Computed values

We ran rev-vdW-DF2 on H substituting for one Ti atom at a depth of 0.4 Å in Si/Ti-terminated TiSi(210) (axes b < c < a, H sits at the side of the vacancy, whose formation is included) and found that its height of H above the clean surface's top atoms is 0.48 Å, its displacement of H from the lattice site is 2.11 Å, its distance from H to the nearest Si is 1.59 Å, its distance from H to the nearest Ti is 2.03 Å, its Bader charge of H is -0.61 e and its largest displacement of a host atom is 0.23 Å.